| crystal | symmetry | system | theory | result |
|---|---|---|---|---|
| wurtzite indium antimonide | - | biaxially strained by +1% in the (11-20) plane | GGA-PBE | energy relative to the unstrained cell 1.446 meV/atom; mean in-plane stress, positive in tension 0.702 GPa |
| N6 Sc5 Y1 | Pmmm | biaxially strained by -1% in the (001) plane | MACE-MPA-0 (machine-learned potential) | energy relative to the unstrained cell 3.289 meV/atom; mean in-plane stress, positive in tension -4.419 GPa |
| zinc silicon nitride | P3m1 | -1% uniaxial deformation along [0001] | GGA-PBE | energy relative to the unstrained cell 1.181 meV/atom; uniaxial stress, positive in tension -3.537 GPa |
| Sr2TiSnO6 | Fm-3m | -2% biaxial strain in the (001) plane | GGA-PBEsol | energy relative to the unstrained cell 12.49 meV/atom; mean in-plane stress, positive in tension -7.977 GPa |